## MnTaS4 [P2/m]
r2SCAN+rVV10 results
mean Mn Bader volume: 9.5 Å³
mean Ta Bader volume: 11.8 Å³
mean S Bader volume: 24.7 Å³

## Ba11(CN2)2N6 [P42/mnm]
r2SCAN meta-GGA results
mean Ba Bader volume: 28.6 Å³
mean C Bader volume: 7.4 Å³
mean N Bader volume: 21.3 Å³

## MgSc2MoO6 [P1]
r2SCAN+U results
mean Mg Bader volume: 4.8 Å³
mean Sc Bader volume: 8.5 Å³
mean Mo Bader volume: 10.7 Å³
mean O Bader volume: 13.5 Å³

## o-MAX ScMo₂AlC₂
r2SCAN meta-GGA results
mean Sc Bader volume: 8.7 Å³
mean Mo Bader volume: 15.7 Å³
mean Al Bader volume: 13.3 Å³
mean C Bader volume: 11.5 Å³

## K₃ScGe₂O₇ [No. 194]
r2SCAN meta-GGA results
mean K Bader volume: 19.5 Å³
mean Sc Bader volume: 8.4 Å³
mean Ge Bader volume: 7.8 Å³
mean O Bader volume: 16.5 Å³

## Rb₃KCe₂Se₆ [No. 12]
r2SCAN+rVV10 results
mean Rb Bader volume: 29.5 Å³
mean K Bader volume: 20.9 Å³
mean Ce Bader volume: 20.2 Å³
mean Se Bader volume: 40.9 Å³

## YScNiCu [F-43m]
r2SCAN meta-GGA results
mean Y Bader volume: 15.2 Å³
mean Sc Bader volume: 12.1 Å³
mean Ni Bader volume: 23.2 Å³
mean Cu Bader volume: 21.9 Å³

## Nb₆Rh₅Ir [No. 71]
r2SCAN meta-GGA results
mean Nb Bader volume: 13.4 Å³
mean Rh Bader volume: 17.5 Å³
mean Ir Bader volume: 19.8 Å³

## Fe6CoRh5 [Immm]
r2SCAN meta-GGA results
mean Fe Bader volume: 10.4 Å³
mean Co Bader volume: 12.3 Å³
mean Rh Bader volume: 16.5 Å³

## Mo3Se2S4 [P-6m2]
r2SCAN+rVV10 results
mean Mo Bader volume: 12.8 Å³
mean Se Bader volume: 23.0 Å³
mean S Bader volume: 22.7 Å³

## Bi₂Sn₆Se₉ [No. 63]
r2SCAN+rVV10 results
mean Bi Bader volume: 24.2 Å³
mean Sn Bader volume: 23.8 Å³
mean Se Bader volume: 31.0 Å³

## FeIr₃Al₄ [No. 123]
r2SCAN meta-GGA results
mean Fe Bader volume: 17.6 Å³
mean Ir Bader volume: 22.6 Å³
mean Al Bader volume: 4.4 Å³